Simulation summary

Crystal; Symmetry; Case; Theory; Adsorption energy of atomic hydrogen on a surface anion [eV]
cubic MnO2; Fd-3m, No. 227; (1 0 0) surface, on: anion; r²SCAN+U; -2.27
monoclinic Na2BiSbO6; P21/c, No. 14; (1 0 0) surface, on: anion; r²SCAN; -2.20